Relaxed structures from a DFT study of the reaction Cl* + H* → HCl(g) (recombinative desorption) at two bonded surface atoms (Ga-Cl and As-H) on otherwise clean GaAs(110)

They can include metastable forms and reference structures, such as a clean host or a free molecule. Learned potentials proposed many of the starting structures, and made any amorphous part.

A slab (As30ClGa30H13), relaxed in r2SCAN+rVV10 with the first 24 atoms held:
74
Lattice="11.9806 0 0 0 11.2954 0 0 0 25" pbc="T T F"
H 0 0.529 6.033
H 3.994 0.529 6.033
H 7.987 0.529 6.033
H 1.997 3.73 6
H 5.99 3.73 6
H 9.984 3.73 6
H 0 6.176 6.033
H 3.994 6.176 6.033
H 7.987 6.176 6.033
H 1.997 9.378 6
H 5.99 9.378 6
H 9.984 9.378 6
As 0 1.412 7.282
As 3.994 1.412 7.282
As 7.987 1.412 7.282
Ga 1.997 2.824 7.282
Ga 5.99 2.824 7.282
Ga 9.984 2.824 7.282
As 0 7.06 7.282
As 3.994 7.06 7.282
As 7.987 7.06 7.282
Ga 1.997 8.472 7.282
Ga 5.99 8.472 7.282
Ga 9.984 8.472 7.282
Ga 4.002 5.575 9.246
Ga 7.985 5.573 9.242
Ga 11.976 5.572 9.239
Ga 0 11.219 9.242
Ga 3.995 11.213 9.227
Ga 7.985 11.223 9.243
As 1.998 4.168 9.287
As 5.992 4.156 9.299
As 9.982 4.16 9.294
As 1.997 9.804 9.296
As 5.991 9.803 9.297
As 9.982 9.812 9.288
As 4 1.332 11.23
Ga 1.991 2.738 11.247
As 7.986 1.318 11.266
As 11.976 1.324 11.264
Ga 6.005 2.749 11.284
Ga 9.976 2.745 11.27
As 3.997 6.95 11.283
As 7.995 6.959 11.268
As 11.969 6.964 11.259
Ga 1.995 8.369 11.259
Ga 5.996 8.374 11.266
Ga 9.981 8.395 11.257
As 1.99 4.201 13.228
As 1.985 9.815 13.249
As 9.974 9.836 13.245
Ga 4.004 11.175 13.204
As 6.005 4.134 13.285
As 9.972 4.16 13.279
Ga 7.969 5.593 13.339
Ga 11.958 5.603 13.325
As 6.016 9.808 13.265
Ga 11.975 11.242 13.317
Ga 7.986 11.28 13.347
Ga 4.035 5.584 13.364
Ga 1.822 2.422 14.814
Ga 2.003 7.977 14.812
Ga 5.995 7.97 14.839
Ga 9.978 8.001 14.806
Ga 9.952 2.33 14.864
As 4.021 1.428 15.119
Ga 6.198 2.704 15.263
As 8.003 1.102 15.521
As 11.947 1.118 15.516
As 3.987 6.799 15.512
As 8.003 6.8 15.496
As 11.975 6.809 15.476
H 3.862 0.483 16.286
Cl 5.99 3.918 17.068
